| crystal | case | method | remark | polar displacement at the film centre normalised to bulk, projected on the bulk polarisation direction [%] | magnitude of the in-plane cation–anion polar displacement at the film center [Å] | mid-slab polar offset of cations from anions in the direction of the positive surface [Å] |
|---|---|---|---|---|---|---|
| a free-standing (111) film of 5 cation layers cut from polar orthorhombic (Pca21) HfO2 | polar axis c, with 3 H2O taken up on each face per 45 Å² cell | r²SCAN+rVV10 | not checked against measurements | 73 | 0.213 | 0.064 |